First-principles data

Q: What does PBEsol give for ruthenium as a solute on the (100) face of Cu in Fm3̄m (unreconstructed, with the step along [011], on the vicinal (9 -1 1) surface with terraces 11.4 Å wide, one Ru per 7.6 Å of step, with Ru in place of a step-edge Cu atom)?
A: The height h above the ideal (unrelaxed) step edge is -0.06 Å, the lateral distance from the unrelaxed step edge (positive towards the lower terrace) is -0.09 Å and the shortest Ru-Cu interatomic distance is 2.47 Å.

Q: What does PBEsol give for adsorbed F* on the (0001) facet of Ru in P6₃/mmc (unreconstructed, with the A step (close-packed, with a square microfacet), on the vicinal (01-19) surface with terraces 10.5 Å wide on average, between A and B steps in turn, one F per 8.1 Å of step, with F at the step, bonded to 2 Ru of the step's edge)?
A: The height h above the ideal (unrelaxed) step edge is 1.33 Å, the lateral distance from the unrelaxed step edge (positive towards the lower terrace) is 0.70 Å and the shortest F-Ru interatomic distance is 2.09 Å.